Calculated properties

## W(110) (clean surface), pentakis(dimethylamido)tantalum adsorbed on a full inhibitor layer of butanethiol (bound by BuSH → C4H9S* + ½ H2; 6.1 per nm²), 1.48 nm² supercell, gas pressure 10 Pa
transition-state theory on r2SCAN+rVV10 results
remark: not checked against measurements; with estimated vibrations
log10(θ) at adsorption-desorption equilibrium for the intact molecule, 250 °C, reactions ignored: -11.4

## fluorine-functionalized amorphous HfO2 at a coverage of 6.7 F/nm², Mo(CO)6 adsorbed, 1.19 nm² supercell, gas pressure 10 Pa
transition-state theory on optB88-vdW//r2SCAN+rVV10 results
remark: not checked against measurements; includes a rearrangement of the surface; one patch of a glass that a learned potential made; the slab has a lower form
log10(θ) at adsorption-desorption equilibrium for the intact molecule, 250 °C, reactions ignored: -5.6

## bare TiN(100), MoCl5 adsorbed on a full inhibitor layer of phenylphosphonic acid (bound by PhPO3H2 → PC6H6O3* + ½ H2; 4.5 per nm²), 1.78 nm² cell, gas at 10 Pa
transition-state theory on rev-vdW-DF2//r2SCAN+rVV10 results
remark: not checked against measurements; each molecule is taken to wait as the bound ion; the adsorbed precursor is ionized, so this holds only at about one per cell; with estimated vibrations
log10(θ) at adsorption-desorption equilibrium for the intact molecule, 400 °C, reactions ignored: -2.7